Computed values

A neutral Si vacancy (next to 1 Mo, 3 Si and 8 Ti) in Ti4MoSi3 (Cmmm) (32-atom cell, from the pure elements) was studied in DFT-r2SCAN, where its defect formation enthalpy ΔHf equals 2.1 eV.

the Lu2S2Te(010) surface (Immm, no. 71) (7.8 Å thin film) was studied in DFT-HSE06, where its E_vac − E_VBM equals 5.9 eV.

Within HISS, the BaTeS3(001) surface (Pnma, no. 62) (5.5 Å thin film) (remark: doubtful: it includes the strain energy of another functional's geometry) is found to have a surface energy of 0.3 J/m².

the ZrPbF6(110) surface (Cmme, no. 67) (6.2 Å thin film) was studied in vdW-DF-C09, where its EA equals 2.9 eV.

CsH4MnO2F4 (C2/c, no. 15) was studied in DFT-r2SCAN, where its maximum local spin moment equals 3.673 Bohr magnetons.

Within TM, the BPSe4(100) surface (I-4, no. 82) (11.2 Å thin film) is found to have an E_vac − E_VBM of 5.3 eV.

NbTaYGe2 (F222, no. 22) was studied in DFT-PBEsol (remark: doubtful: it relaxed to a cell whose proportions differ from the given one's by over 8%), where its density of states within about 0.4 eV of the Fermi energy equals 0.325 states/eV per atom and its ΔE_mix vs. I4/mmm YTa2Ge2 and I4/mmm YNb2Ge2 equals -0.216 meV per atom.

A substitutional Co impurity at the Cr site in Cr2MgTe4 (I41/amd, no. 141) (1 in every 8 substituted) was studied in DFT-PBEsol, where its net spin magnetisation per cell equals 21 Bohr magnetons and its maximum local spin moment equals 3.114 Bohr magnetons.

the Zn3Cd2S2Te3(11-20) surface (R3m, no. 160) (8.4 Å thin film) was studied in DFT-HSE06, where its mean nearest-neighbour distance equals 2.500 Å, its film thickness (nucleus to nucleus) equals 7.511 Å and its smallest interatomic separation equals 2.277 Å.

WCaO4 (I41/amd, no. 141) was studied in DFT-HSE06, where its formation energy equals -2.6 eV per atom. When WCaO4 (I41/a) is measured, the formation enthalpy is -1645.2 kJ/mol, or -2.8418 eV/atom (single crystal, 298 K).

Within DFT-r2SCAN, Ni2Cu2PdSc (Imm2, no. 44) is found to have a density of states within about 0.4 eV of the Fermi energy of 0.742 states/eV per atom and a ΔE_mix vs. F-43m ScPdNi4 and F-43m ScPdCu4 of -11.79 meV per atom.

Within DFT-HSE06, Cr2MnO8 (P-3, no. 147) is found to have a net magnetization of 0.3 μB/atom.

Within DD-r²SCANH, the neutral Ca self-interstitial in ThCaI6 (R-3, no. 148) (periodic cell with 32 atoms) is found to have a calculated widest band gap in the vicinity of the Fermi level of 3.158 eV, a net spin magnetisation per cell of 2 Bohr magnetons and a maximum local spin moment of 0.291 Bohr magnetons.

Within DFT-r2SCAN, a substitutional Pb impurity at the Cd site in CsCl-type CdYb (1 in every 16 substituted) is found to have an a-axis length of 3.750 Å, a mean distance between the dopant and its 8 nearest neighbours of 3.260 Å and a lattice volume change on a per-atom basis of 0.550 %.

Within DFT-r2SCAN, the neutral Te vacancy (next to 3 Ba, 2 Ca and 1 Y) in YCaBa2Te4 (P2/m, no. 10) (32-atom simulation cell, with respect to the elemental phases) is found to have a defect formation enthalpy ΔHf of 4.6 eV.

scheelite NbLuO4 was studied in DFT-PBEsol, where its mean atomic volume equals 12 Å^3/atom.